Computed values

r2SCAN ΔSCF run on orthorhombic disilicon dinitride oxide [Cmc2₁], O vacancy next to a N-on-O antisite, charge +1, atom: N with 3 Si at 1.65 to 1.76 Å, 2.7 Å from the defect (remark: such values missed their lab check) finished: N 1s core-level binding energy shift from the defect-free crystal = 1.42 eV, initial-state N 1s binding-energy shift with respect to the pristine crystal = 1.56 eV, final-state contribution to the N 1s core-level shift relative to the perfect crystal = -0.14 eV
r2SCAN+rVV10 run on a-HfO₂ (6.7 OH/nm²), reaction OH* + toluidine → C7H8N* + H2O (toluidine = p-toluidine), cell footprint 1.19 nm² (remark: this method missed its lab check on barriers; one patch of a glass that a learned potential made) finished: activation barrier from the adsorbed state = 1.11 eV, ΔETS (vs. separated reactants) = -0.44 eV
r²SCAN run on amorphous mixed oxide of indium, gallium and zinc in the atomic proportions 3:1:2, O atom (bonded to 3 In and 1 Zn; 3.88 Å from the defect) at interstitial H (charge -1; as a hydroxyl; nearest metals Zn at 2.3 Å, In at 2.4 Å, In at 2.7 Å, In at 2.8 Å and In at 3.0 Å) (remark: such values missed their lab check; a learned potential made the glass; metals trap two of the electrons, and in HSE06 such forms are almost never as stable as charge +1; includes a lasting rearrangement of the glass) finished: ¹⁷O QCC (C_Q) = -2.09 MHz, EFG asymmetry parameter η = 0.28
LAK on r2SCAN geometries run on amorphous InGaZnO4, O atom (bonded to 2 In and 1 Zn; 3.17 Å from the defect) at an O vacancy (charge +2; the missing O was bonded to 2 In and 2 Zn; nearest metals Zn at 2.2 Å, In at 2.3 Å, In at 2.4 Å, Zn at 2.5 Å and Zn at 3.4 Å) (remark: such values missed their lab check; a learned potential made the glass) finished: ¹⁷O QCC (C_Q) = 3.88 MHz
HSE06-D3(BJ)//r2SCAN+rVV10 run on a-TiO₂ (4.1 OH/nm²), TiCl4 adsorbed on a full inhibitor layer of butanethiol (bound by BuSH + OH* → C4H9S* + H2O; 2.7 per nm²), cell footprint 1.46 nm² (remark: not checked against measurements; one patch of a glass that a learned potential made) finished: E_ads of the molecule (negative = bound) = -1.85 eV
DD-PBE0 on HSE06 geometries run on 4H-carborundum [P6₃mc], interstitial N next to a F-on-C substitution, 4H polytype, charge +1, spin 1/2, on the hexagonal site of C, about Cs symmetry, nucleus: Si with 4 C at 1.88 to 1.90 Å, 3.02 Å from the atom with the most spin, mean of 2 alike (remark: a lower, rearranged state exists; the isotropic part lacks core polarization) finished: Fermi-contact hyperfine coupling a for silicon-29 = -2.48 MHz, anisotropic ²⁹Si hyperfine constant b (A∥ = a + 2b) = -0.83 MHz
transition-state theory on CCSD(T)//PBE0-D3(BJ) run on gas-phase reaction Sb(OEt)3 + HF → SbF(OEt)2 + EtOH (remark: not checked against measurements; the reactants first form a complex; the barrier from the reactants' complex may be much higher) finished: log10 of the reaction frequency per molecule (s⁻¹) in 100 Pa of co-reactant at 200 °C = 2.6, log10 of the reaction frequency per molecule (s⁻¹) in 100 Pa of co-reactant at 300 °C = 2.5, log10 of the reaction frequency per molecule (s⁻¹) in 100 Pa of co-reactant at 400 °C = 2.4
ωB97M-V//ωB97X-D3(BJ) run on gas-phase dissociative ionization e⁻ + Ti(NHMe)4 → Ti(NHMe)3 + NHMe⁺ (rearranged) + 2 e⁻ (remark: not checked against measurements) finished: thermodynamic threshold energy at 0 K = 9.30 eV
PBEsol on HSE06 geometries run on baddeleyite (zirconium(IV) oxide), O vacancy, charge +1, spin 1/2, on the O site with 3 Zr at a mean 2.09 Å, about C1 symmetry, nucleus: Zr with 6 O at 2.05 to 2.17 Å, 4.15 Å from the atom with the most spin finished: ∫(ρ↑ − ρ↓) dV over the atom's Voronoi cell = 0.175 electrons
ωB97M-V//ωB97X-D3(BJ) run on gas-phase dissociation Mo(CO)4(NMe3) → Mo(CO)4 + NMe3 (remark: not checked against measurements) finished: 0 K bond dissociation energy = 1.38 eV
GGA-PBEsol run on hydroxylated α-Al₂O₃(0001) surface with 15.3 bridging OH groups per nm², band of the umbrella of CH3 bonded to Si (3 modes per cell) at the reacting site after the step O-H* + SiMe3(NMe2) → O-SiMe3* + HNMe2, cell covering 1.4 square nanometres (remark: such values missed their lab check in r2SCAN+rVV10; the product may have lower forms) finished: intensity-weighted centroid of the harmonic frequencies = 1182 cm^-1
r2SCAN+rVV10 run on bare bixbyite-type In₂O₃(111), reaction In* + 3 HCl(g) + N2H4(g) → In vacancy holding 3 H + InCl3(N2H4)(g) at a top In atom (originally bonded to 5 O), simulation cell with a 1.78 nm² cross-section parallel to the surface (remark: not checked against measurements; the last uptake includes an O atom's return to its site) finished: overall ΔE per removed atom = -2.71 eV